Computed values

* β-Si3N4(10-10) with 4.5 NH2 and 4.5 NH per nm², Si atom (bonded to 4 Cl, and to 2 N of the surface) of intact adsorbed SiCl4, coverage 0.76 per nm²: r²SCAN+rVV10 Si-Cl bond length (min) 2.14 Å, d_max(Si–Cl) 2.27 Å, shortest Si–N_surf bond distance 1.93 Å, maximum bond length r_max(Si–N_surf) 1.95 Å, height h above the top non-H atom of the adsorbate-free slab 1.3 Å
* clean (0001) surface of hexagonal La2O3, Si atom (in Cl4Si2; bonded to 2 Cl and Si, and to O of the surface; one of 2 alike) of reacted Si2Cl6 (split into Cl4Si2 (on La and O) and 2 × Cl (on La)), surface coverage 0.83 nm⁻²: r²SCAN+rVV10 (remark: other products may be lower) Si-Cl bond length (min) 2.03 Å, d_max(Si–Cl) 2.09 Å, r(Si-Si) 2.39 Å, silicon–oxygen bond distance to the surface 1.62 Å, height h above the top non-H atom of the adsorbate-free slab 2.2 Å